DFT results

When FeCo₃Ga₂ in Cmmm, #65 is calculated with PET-OMat-S (machine-learned potential), the B_0 is 168 GPa.